Calculated properties

## H/Rh(111) (EtCp precoverage 1.9 nm⁻²), 1.57 nm² cell
r2SCAN+rVV10//rev-vdW-DF2 results
remark: the same calculation in rev-vdW-DF2 missed its lab check on clean surfaces; the slab's lower magnetic state isn't used
formation energy (against H2(g)): -0.60 eV

## HCOO on F-precovered Mo(110) (10.7 F/nm²), 1.12 nm² cell
r2SCAN+rVV10//rev-vdW-DF2 results
remark: the same calculation in rev-vdW-DF2 missed its lab check on clean surfaces; the layer rearranges into a higher form than its reference, and a lower one may exist; the layer has a lower arrangement that the search missed
formation energy (against H2O(g), CH4(g) and H2(g)): 0.06 eV
change in adsorption energy from the clean surface (positive if weaker): 0.17 eV

## vacant O site near the boundary between non-crystalline HfO2 and non-crystalline In3GaZn2O8, 1.2 Å into the amorphous HfO2 from interface 2, at a site bonded to 3 Hf, Fermi level at the VBM of amorphous In3GaZn2O8, against O2 molecules
HISS results
remark: one site in one model; the defect moves or rebonds away from this site; a lower structure may be missing; not checked against measurements
formation energy (charge +2): -3.44 eV

## NH2* on Ni/Si-terminated NiSi(111)
rev-vdW-DF2 results
remark: this method missed its lab check
formation energy (against NH3(g) and H2(g)): -1.04 eV

## substitutional F on the O site in amorphous In-Ga-O (In:Ga = 1:2), at an O site originally bonded to Ga at 1.88 Å, Ga at 1.94 Å, Ga at 2.03 Å, Ga at 2.07 Å, Fermi level at the conduction band minimum, against ½F2 and ½O2
HSE06 results
remark: a learned potential made the glass; not checked against measurements; one site in one model
formation energy (charge +1): -0.34 eV

## Ru(cyclo[CCHCHCHCH]) adsorbed on Ru(0001) precovered with 3.9 CN per nm², 1.02 nm² cell
rev-vdW-DF2 results
remark: this method missed its lab check on clean surfaces
formation energy (against Ru(s), CH4(g) and H2(g)): 5.24 eV

## interstitial N2 in amorphous In-Ga-O (In:Ga = 2:1), at a site beside a void where it rests at charge 0 as an N2 molecule, with N bonded to no metal, and N bonded to no metal, Fermi level at the conduction band minimum, against N2 gas
DD-PBE0 results
remark: a learned potential made the glass; not checked against measurements; without dispersion; one site in one model
formation energy (charge 0): 2.43 eV

## cyclo-CH2CH2CHCHCH adsorbed on the Al/Rh-terminated RhAl(110) surface
RPBE//rev-vdW-DF2 results
remark: the same calculation in rev-vdW-DF2 missed its lab check
formation energy (against CH4(g) and H2(g)): 5.93 eV

## interstitial H in amorphous Ga2O3, mean over sites, Fermi level at the conduction band minimum, against ½H2
HSE06 results
remark: a learned potential made the glass; not checked against measurements
formation energy (charge +1): 0.20 eV
formation energy (charge -1): 0.28 eV
formation energy (charge -1, counting only the hydride at -1): 0.54 eV

## HCO(ads) on Al-terminated CuAl2(001), θ phase
optB88-vdW//rev-vdW-DF2 results
remark: the same calculation in rev-vdW-DF2 missed its lab check
formation energy (against CH4(g), H2O(g) and H2(g)): 0.39 eV

## Ti(N(CH3)2) on the Si/Ti-terminated Ti5Si3(0001) surface
r2SCAN+rVV10//rev-vdW-DF2 results
remark: the same calculation in rev-vdW-DF2 missed its lab check; run without spin, with rev-vdW-DF2's change with spin added; the program warned about an electronic state
formation energy (against Ti(s), CH4(g), NH3(g) and H2(g)): 0.41 eV

## CH3N(CH2)CH2* on Al/Sc-terminated Al3Sc(111)
RPBE//rev-vdW-DF2 results
remark: the same calculation in rev-vdW-DF2 missed its lab check
formation energy (against CH4(g), NH3(g) and H2(g)): 3.85 eV

## H_i defect in amorphous In-Ga-Zn oxide, cation ratio In:Ga:Zn = 4:2:3, mean over sites, Fermi level at the conduction band minimum, against ½H2
DD-PBE0 results
remark: a learned potential made the glass; not checked against measurements; some of its traps are shallow in r2SCAN, and may ionise in a larger cell
formation energy (charge -1): 0.39 eV

## V_O near the interface of orthorhombic Hf0.5Zr0.5O2 with its (100) face on amorphous SiO2, 4.6 Å into the amorphous SiO2 from interface 2, at a site bonded to 2 Si, Fermi level at the VBM of orthorhombic Hf0.5Zr0.5O2, against O2 molecules
r²SCAN results
remark: one site in one model; not checked against measurements
formation energy (charge +1): 5.41 eV
formation energy (charge 0): 5.42 eV

## interstitial F in non-crystalline InGaZnO4, at a site where it rests at charge -1 as a fluoride ion, with F bonded to Zn at 1.96 Å, In at 2.11 Å, Zn at 2.38 Å, Fermi level at the conduction band minimum, against ½F2
HISS results
remark: a learned potential made the glass; not checked against measurements; one site in one model
formation energy (charge -1): -3.65 eV

## cyclo-C(CHCH2)CHCHCHCH adsorbed on the Al/Co-terminated CoAl(110) surface
RPBE//rev-vdW-DF2 results
remark: the same calculation in rev-vdW-DF2 missed its lab check
formation energy (against CH4(g) and H2(g)): 8.57 eV

## CH3C(CH)NC(ads) on Ni(111)
rev-vdW-DF2 results
remark: this method missed its lab check
formation energy (against CH4(g), NH3(g) and H2(g)): 4.70 eV

## Cl_i defect in amorphous In-Ga-Zn oxide, cation ratio In:Ga:Zn = 2:3:1, at a site where it rests at charge -1 as a chloride ion, with Cl bonded to In at 2.48 Å, In at 2.70 Å, In at 2.76 Å, Fermi level at the conduction band minimum, against ½Cl2
r²SCAN results
remark: a learned potential made the glass; not checked against measurements; one site in one model
formation energy (charge -1): -0.73 eV

## N on O's site in amorphous In-Ga-Zn oxide (In:Ga:Zn = 1:1:2), at an O site originally bonded to Zn at 1.92 Å, Zn at 1.95 Å, In at 2.11 Å, Fermi level at the conduction band minimum, against ½N2 and ½O2
r²SCAN results
remark: a learned potential made the glass; not checked against measurements, and a related check on crystals missed; a single hole may be bound too weakly; one site in one model
formation energy (charge 0): 4.58 eV

## surface-bound N(CH3)2 on aluminum-terminated RuAl(100)
rev-vdW-DF2 results
remark: this method missed its lab check
formation energy (against CH4(g), NH3(g) and H2(g)): 0.83 eV

## COH adsorbate on the Si termination of hexagonal MoSi2(10-11)
RPBE//rev-vdW-DF2 results
remark: the same calculation in rev-vdW-DF2 missed its lab check
formation energy (against CH4(g), H2O(g) and H2(g)): 2.48 eV

## substitutional fluorine impurity (F_O) in amorphous In-Ga-Zn-O of composition In:Ga:Zn = 2:2:1, at an O site originally bonded to Ga at 1.88 Å, Ga at 1.93 Å, In at 2.13 Å, Fermi level at the conduction band minimum, against ½F2 and ½O2
HSE06 results
remark: a learned potential made the glass; not checked against measurements; one site in one model
formation energy (charge +1): -0.49 eV
formation energy (charge -1): 0.75 eV

## Ir(C2H4) on CO-precovered Ir(111) (3.9 CO/nm²), 1.03 nm² cell
optB88-vdW//rev-vdW-DF2 results
remark: the same calculation in rev-vdW-DF2 missed its lab check on clean surfaces
formation energy (against Ir(s), CH4(g) and H2(g)): 2.22 eV
change in adsorption energy from the clean surface (positive if weaker): 0.19 eV

## CH3CH2C* on Co/Si-terminated CoSi(100)
rev-vdW-DF2 results
remark: this method missed its lab check
formation energy (against CH4(g) and H2(g)): 2.24 eV